Simulation summary

## Hf2ZrN [Immm]
r²SCAN results
spin polarisation of the current, negative for the minority spin: 0.00 %
lowest plasma frequency of any direction: 3.14 eV
highest plasma frequency of any direction: 4.10 eV
resistivity times mean free path: 17.7 10⁻¹⁶ Ω m²
resistivity times mean free path, along the best axis: 13.4 10⁻¹⁶ Ω m²
resistivity times mean free path, along the worst axis: 21.7 10⁻¹⁶ Ω m²